## Na₁₂Au₂CuAgO₈ (Amm2, no. 38), -3% (001) biaxial strain, out-of-plane dimension fixed
DFT-PBE results
energy relative to the unstrained cell: 10.84 meV/atom
mean in-plane stress, positive in tension: -3.422 GPa

## SnGe₂Se₃ (Cm, no. 8), -0.8% biaxial strain parallel to (001)
SevenNet-0 (machine-learned potential) results
energy relative to the unstrained cell: 0.389 meV/atom
mean in-plane stress, positive in tension: -0.292 GPa